Computed values

With r2SCAN, we obtain for TaCrMn (Imma) (remark: without LO-TO splitting) a highest zone-center phonon frequency of 392 cm⁻¹.
With HSE06, we obtain for Ag2BaSi2 (I4/mmm) (+2% biaxial strain in the (110) plane, other dimensions held) a density of states within about 0.2 eV of the Fermi level of 0.317 states/eV per atom, an energy relative to the unstrained cell of 8.450 meV/atom and a mean in-plane stress, positive in tension of 2.887 GPa.